First-principles data

Compound, Symmetry, Method, Bulk modulus B0 [GPa]
C16H20CuN14, P-1, r2SCAN+rVV10, 20
CuAl₂AsSe₂, I-4m2, r²SCAN, 73
Zr₃Ni₂RhGa₃, P-62m, r²SCAN, 157
Mo2Cu3Ga8, I-43d, r²SCAN, 117
Al₃AsTe₃, Cm, r2SCAN+rVV10, 44
EuRh₃C, Pm-3m, r²SCAN, 192
Mn₂ScTaO₆, P2₁/c, r2SCAN+U, 181
Cs2Ti(IO3)6, R-3, r²SCAN, 26
Ba₃Mg₇Sn₄, C2/m, r²SCAN, 37
TiZnSn, Cmmm, r²SCAN, 101
ZrMnSi2, Pbam, r²SCAN, 137
CaLa₂Zn, P4/mmm, r²SCAN, 25
Ba2MnO4, Pnma, r2SCAN+U, 71
Ca₂Co₂SiC, Immm, r²SCAN, 99
TbRu₂CP, Cmcm, r²SCAN, 205
PrRu₂B₂, Fddd, r²SCAN, 183
ZnAl₅S₈, F-43m, r²SCAN, 93
ScMg₂Sn₂, Cmcm, r²SCAN, 58
Zn₂SnS₄, P-42m, r²SCAN, 50
La₂Pt₂GeAs, P-6m2, r²SCAN, 106
Hf₂ZrPd₄Sb₄, I-42m, r²SCAN, 114
La₃GaC, C2/m, r²SCAN, 36
SrNb₈O₁₄, Pbam, r²SCAN, 190
Ba₂Pt₃AgGa₄, P-4m2, r²SCAN, 85
Sc₃MgAg, Cmcm, r²SCAN, 63
CaIrCuGe₂, I-4m2, r²SCAN, 105
NiPtZn2, I4/mmm, r²SCAN, 182
La₄Te₃, I-43d, r2SCAN+rVV10, 63
PCl5, C2/m, r2SCAN+rVV10, 15
MgPdCuGa, F-43m, r²SCAN, 119
4H-BaRhO3, P63/mmc, r²SCAN, 123
CaRh₂IrC, P4/mmm, r²SCAN, 199